amorphous SiO2 with 4.1×10¹⁴ OH/cm², reaction O-H* + HfCp(NMe2)3 → O-Hf(C5H5)(NMe2)2* + HNMe2 (HfCp(NMe2)3 = (cyclopentadienyl)tris(dimethylamido)hafnium) at a full inhibitor layer of butanoic acid (bound by nPrCOOH + OH* → C4H7O2* + H2O; 3.4 per nm²), less one molecule per cell,, surface cell area 1.45 nm², p = 10 Pa; transition-state theory on ωB97M-V//r²SCAN+rVV10 (remark: not checked against measurements; from a constrained structure, not a true saddle; one patch of a glass that a learned potential made; the separated products may be too high; the slab has a lower form; with estimated vibrations); lg(r_net / s⁻¹) per site, competing pathways excluded, T = 150 °C: 4.1; lg(r_net / s⁻¹) per site, competing pathways excluded, T = 250 °C: 4.1; lg(r_net / s⁻¹) per site, competing pathways excluded, T = 350 °C: 4.0
amorphous Si3N4 with 4.3 NH2 and 4.3 NH per nm², reaction [C2H3O2]* + Ru(EtCp)2 → EtCp* + [C2H3O2]Ru(EtCp) (Ru(EtCp)2 = bis(ethylcyclopentadienyl)ruthenium) at a full inhibitor layer of acetic acid (bound by AcOH + NH2* → C2H3O2* + NH3; 4.3 per nm²), less one molecule per cell,, 1.16 nm² cell, gas at 10 Pa; transition-state theory on r²SCAN+rVV10 (remark: not checked against measurements; from a constrained structure, not a true saddle; its edge-sharing tetrahedra may be unusually reactive; one patch of a glass that a learned potential made; the final products' energy is unknown; the slab has a lower form; with estimated vibrations); lg(r_net / s⁻¹) per site, competing pathways excluded, T = 150 °C: -53.5; lg(r_net / s⁻¹) per site, competing pathways excluded, T = 250 °C: -43.6; lg(r_net / s⁻¹) per site, competing pathways excluded, T = 350 °C: -36.8